Task: estimate the r²SCAN+rVV10 result for TiAlN₂ (001) [rock salt (100)] covered by ScAl₃ (100).
Answer: work of separation W_sep 2.95 J m-2, shortest distance across the interface 2.31 Å and contact potential difference Φ(film) − Φ(substrate) 2.15 eV